| Crystal | Symmetry | System | Theory | Remark | Result |
|---|---|---|---|---|---|
| BeCd4S5 | I-4 | P substituting for S (next to 4 Cd), 1 in 15 | r2SCAN | - | cell parameter a 8.936 Å; unit cell dimension c 5.699 Å; mean dopant–neighbour distance over the 4 closest atoms 2.504 Å; relative change in volume per atom 0.222 % |
| Fe5Ni | C2/m | (010) surface, 14.6 Å film | r2SCAN | not the ground state; doubtful | workfunction 3.75 eV |